Compound; Space group; System; Functional; Local magnetic moment on the P atom in charge state 0, within its PAW sphere [μB]
cubic Zn₇MgSe₈; #216; phosphorus at the zinc position, an ordered alloy, on the 24g site with 4 Se neighbours at a mean 2.46 Å; r2SCAN; 0.34